Calculations on Si-site Au (AuSi) in beta-silicon nitride [#176] (charge +1, spin 1, about C1 symmetry, nucleus: N with 2 Si at 1.74 to 1.75 Å and 1 Au at 2.04 Å, 2.98 Å from the atom with the most spin) with r2SCAN on HSE06 geometries yield a quadrupolar coupling constant C_Q for nitrogen-14 of 4.48 MHz and a net spin within the atom's Voronoi cell of 0.158 electrons.
With r2SCAN on HSE06 geometries, we obtain for C on Al's site in wurtzite AlN [P63mc] (charge -2, spin 1/2, about Cs symmetry, nucleus: N with 4 Al at 1.83 to 1.89 Å, 2.75 Å from the atom with the most spin) (remark: this charge is never the stable one) a quadrupolar coupling constant C_Q for nitrogen-14 of -0.52 MHz and a net spin within the atom's Voronoi cell of 0.023 electrons.
With r2SCAN on HSE06 geometries, we obtain for a N vacancy (VN) in wurtzite gallium nitride [#186] (charge 0, spin 1/2, about Cs symmetry, nucleus: N with 4 Ga at 1.94 to 1.95 Å, 1.95 Å from the atom with the most spin) a quadrupolar coupling constant C_Q for nitrogen-14 of 0.19 MHz and a net spin within the atom's Voronoi cell of 0.068 electrons.